Computed values

formula; symmetry; case; method; remark; result
SnSi5Ge4; No. 44; -; r²SCAN; -; avg. distance from Si to its 4 NNs 2.444 Å
TaV2SiC4; No. 156; +2% biaxial strain in the (10-10) plane; PET-OMat-S (machine-learned potential); without LO-TO splitting; ω_max(Γ) 705 cm^-1
MoNiAl2; No. 225; -; HSE03; without LO-TO splitting; ω_max(Γ) 329 cm^-1
TiSiC2; No. 160; +1% biaxial strain in the (0001) plane; r²SCAN; -; "cell length a 3.216 Å; length of lattice vector c 31.81 Å; density ρ 3.497 g cm⁻³; mean nearest-neighbor separation 1.941 Å; minimum first-shell coordination distance d_min of Si 1.883 Å; longest Si bond length in the first coordination shell 1.953 Å"